Compound	Symmetry	Case	Theory	Remark	Result
Hf$_3$S$_4$Se$_2$	-	two-dimensional (2D) nanosheet	DFT-PBEsol	doubtful	ionization energy 5.89 eV
MnP-type iridium monosilicide(100)	-	11.1 Å thick	PET-OMAD-S (machine-learned potential)	-	surface energy 2.77 J/m2
SnSiO$_4$(100)	P$\bar{4}$2$_1$m	6.7 Å thick	HSE06@PBE	-	electron affinity 5.39 eV
TiPI	P3m1	two-dimensional (2D) nanosheet, number of layers: 2	DFT-PBE	doubtful	ionization energy 3.81 eV
SbVS$_4$	P$\bar{6}$m2	substitutional Mo on the vanadium site ($\mathrm{Mo_{V}}$), 1 of 4 replaced	PBE+D3(BJ)	doubtful	density of states within about 0.4 eV of the Fermi level 0.524 states/eV per atom; spin polarisation near the Fermi level -2.03 %; net spin moment of the cell 0.318 μB; largest spin moment on one atom 0.108 μB
cobalt monogermanide(110)	Pm$\bar{3}$m	10.2 Å thick	DFT-PBEsol	-	mean distance to the nearest neighbour 2.424 Å; distance between the film's outermost nuclei 8.431 Å; shortest distance between two atoms 2.342 Å
AlInO3	R3c	(11-20) surface, 10.3 Å film	HSE06@PBE	-	calculated band gap 3.38 eV
NiFeB$_2$(100)	Pmn2$_1$	6.1 Å thick	DFT-PBE	doubtful	surface energy 2.98 J/m2
Li$_2$KPS$_4$	I$\bar{4}$2m	neutral Li-on-P antisite ($\mathrm{Li_{P}}$), 32-atom supercell, referenced to the pure elements	optB86b-vdW	doubtful: it includes the strain energy of another functional's geometry	defect formation energy 2.74 eV
Cu$_3$AgPt(11$\bar{2}$0)	R3m	6.8 Å thick	DFT-PBE	doubtful	density of states within about 0.2 eV of the Fermi level 0.478 states/eV per atom
SnZr$_3$S$_8$	P$\bar{3}$m1	two-dimensional (2D) nanosheet, number of layers: 3	r2SCAN+rVV10	-	electron affinity 6.58 eV
defect chalcopyrite CdAl2Te4	I-4	neutral Al vacancy (site 1 of 2), 35-atom cell, from the pure elements	DFT-PBE	doubtful	defect formation energy 2.52 eV